DFT results

C₁₂H₉FN₂O in Cc / r2SCAN+rVV10 / energy above hull (E_hull) 257 meV per atom / cohesive energy of the solid 5.24 eV/atom / density ρ 1.47 g/cm3
intermetallic MnAl₃ in I4/mmm / DFT-r2SCAN / elastic modulus c11 158 GPa / elastic modulus c12 51.1 GPa / elastic modulus c13 29.8 GPa / elastic modulus c33 178 GPa / elastic modulus c44 78.5 GPa / elastic modulus c66 80.6 GPa
ClCsMn₂O₇V₂ in Pma2 / r2SCAN+U shifted to the HSE06 gap / refractive index along the a axis at 589 nm 1.99 / n_b(589 nm) 2.05 / refractive index along the c axis at 589 nm 2.06
KScSnF₆ (potassium scandium tin fluoride) in P3 / DFT-r2SCAN / DOS effective mass m_d* of the conduction band 2.7 m₀ / effective density of states for electrons at T = 300 K 1.1e+20 per cm³ / energy separation between the two lowest conduction bands 0.31 eV / hole effective mass 4.6 m₀ / m_dh* 7.1 m₀ / valence-band effective DOS at 300 K 4.8e+20 per cm³
intermetallic Sc₇In₃ in Immm / DFT-r2SCAN / density of states at the Fermi level 0.57 per eV per atom
intermetallic Y₃Rh₄In₇ in C2/m / DFT-r2SCAN / mean Y Bader volume 16.7 Å³ / mean Rh Bader volume 24.2 Å³ / mean In Bader volume 21.7 Å³
InGaMo₂O₈ (indium gallium molybdenum oxide) in P3̄m1 / r2SCAN+U / EFG V_zz (In) -4.68 ×10²¹ V/m² / asymmetry parameter of the electric field gradient at In 0.00 / In quadrupolar coupling constant C_Q (absolute value) 87.3 MHz / highest In NQR frequency 14.6 MHz / EFG V_zz (Ga) -0.36 ×10²¹ V/m² / asymmetry parameter of the electric field gradient at Ga 0.00
Ba₂Tb₂Co₄O₁₁ (barium terbium cobalt oxide) in P2 / r2SCAN+U / density of states at the Fermi level 0.081 per eV per atom
intermetallic Ca₄AgZn in P4/mmm / DFT-r2SCAN / ε′(633 nm) -11 / imaginary permittivity ε″ at 633 nm 5.0
MnPb₄S₁₄Sb₆ in P2₁/c / DFT-r2SCAN / hole mass 26° off [101̄] 2.1 m₀ / hole effective mass along b 4.9 m₀ / hole mass 35° off [101] 6.2 m₀
intermetallic FePt₅Cu₂ in I4/mmm / DFT-r2SCAN / local magnetic moment on Fe 3.56 μB / local magnetic moment on Cu 0.06 μB
Sr8PdAg2 in C2/m / DFT-r2SCAN / volume per atom 43.7 A^3/atom
Sr4GeTeBr2 in P2/m / r2SCAN+rVV10 / tellurium 5p occupation number per atom 5.4 / mean energy of the filled tellurium 5p states measured from the valence band edge -3.42 eV / bromine 4p occupation number per atom 5.7 / mean energy of the filled bromine 4p states measured from the valence band edge -5.72 eV
C4H5N3S in P21/c / r2SCAN+rVV10 / hole effective mass at 2 degrees from the crystallographic c direction 3.6 m₀ / hole effective mass along b 7.3 m₀ / m_h at 2° to the (100) plane normal 18 m₀
intermetallic ZrCrMn in Pm / DFT-r2SCAN / density of states at the Fermi level 0.69 per eV per atom
Au₄Ge (gold germanide) in Cmmm / DFT-r2SCAN / intraband plasma frequency 7.48 eV / rms Fermi velocity ⟨v_F²⟩^(1/2) 10.9 ×10⁵ m/s / figure of merit ρ_0λ 10.0 ×10⁻¹⁶ Ω m² / lowest Drude plasma frequency 7.19 eV / maximum plasma frequency 7.69 eV / resistivity–mean free path product along the best axis 9.73 ×10⁻¹⁶ Ω m²
intermetallic SrLa₅In₃ in P6̄2m / DFT-r2SCAN / net spin moment 0.22 μB/atom
double perovskite barium holmium niobate / DFT-r2SCAN (remark: 4f levels left out) / calculated E_g (direct) 3.53 eV
intermetallic Ti₁₂Nb₆Ir in R3̄ / DFT-r2SCAN / unscreened intraband plasma energy 1.77 eV / minimum unscreened ħω_p over polarizations 1.52 eV / energy of the lowest plasmon mode 19.40 eV / plasmonic quality factor −ε_1/ε_2 at 633 nm 0.19 / opaque-surface solar absorptance α_sol 35 % / visible light transmittance of a 10 nm film 15 %
Fr₄S₅Sb₂ in Cm / r2SCAN+rVV10 / shortest Sb–S distance 2.39 Å / shortest Fr–S distance 3.43 Å
Sc₂InGe (scandium indium germanide) in P2₁/m / DFT-r2SCAN / shortest In–Ge distance 2.76 Å / shortest Sc–Ge distance 2.81 Å
AsLa₄Te₃ in Cmmm / r2SCAN+rVV10 / volume per atom 32.7 A^3/atom
intermetallic Ni₅In₃ in Cmmm / DFT-r2SCAN / density of states at the Fermi level 0.61 per eV per atom
ZnMn₄S₈ (zinc manganese sulfide) in F4̄3m / DFT-r2SCAN / zinc 3d occupation number per atom 10 / centroid of the occupied Zn 3d PDOS (E_F = 0) -7.33 eV / manganese 3d occupation number per atom 5.2 / centroid of the occupied Mn 3d PDOS (E_F = 0) -3.90 eV / sulfur 3p occupation number per atom 4.7 / centroid of the occupied S 3p PDOS (E_F = 0) -3.62 eV
Hf₂Ni₃Si₄ (hafnium nickel silicide) in Cmce / DFT-r2SCAN / intraband plasma frequency 3.15 eV / rms Fermi velocity ⟨v_F²⟩^(1/2) 3.87 ×10⁵ m/s / figure of merit ρ_0λ 20.4 ×10⁻¹⁶ Ω m² / lowest Drude plasma frequency 2.27 eV / maximum plasma frequency 3.71 eV / resistivity–mean free path product along the best axis 14.5 ×10⁻¹⁶ Ω m²
Zn₂WMoN₄ (zinc tungsten molybdenum nitride) in P6̄m2 / DFT-r2SCAN / energy above hull (E_hull) 51 meV per atom / cohesive energy of the solid 4.88 eV/atom / density ρ 9.88 g/cm3 / formation energy with SOC -0.405 eV/atom
intermetallic LaMg₂Al in Cmcm / DFT-r2SCAN / lightness in the CIE L*a*b* color space 84 / a* value 0.00 / b* -1 / C*_ab 1
CeAg₂ZnF₈ (cerium silver zinc fluoride) in P1̄ / DFT-r2SCAN / formation energy per atom -2.65 eV/atom
intermetallic YbNi₄Tl in F4̄3m / DFT-r2SCAN / net spin moment 0.14 μB/atom
intermetallic La₄Ru₂Ag₅ in P2/m / DFT-r2SCAN / mean La Bader volume 23.0 Å³ / mean Ru Bader volume 22.6 Å³ / mean Ag Bader volume 26.3 Å³
intermetallic FeNi₄Rh in P6/mmm / DFT-r2SCAN / Fe 3d PDOS at E_F (states/eV/Fe atom) 0.27 / Ni 3d PDOS at E_F (states/eV/Ni atom) 0.72 / Rh 4d PDOS at E_F (states/eV/Rh atom) 0.32
FRbS₂Th in P2₁/m / DFT-HSE06 / calculated band gap 3.93 eV